First-principles data

At the r2SCAN level, Ti2VRuN4 [P-6m2] (on the lattice of Ti2ZrRuN4) shows a mean distance to the nearest neighbour of 2.127 Å and a mean distance from the V site to its 6 nearest neighbours of 2.149 Å.
At the PBEsol level, Ba2Ni4In3Ga [P-4m2] (on the lattice of Ba2Pt4In3Ga) shows a mean distance to the nearest neighbour of 2.793 Å and a mean distance from the Ni site to its first shell of neighbours of 2.658 Å.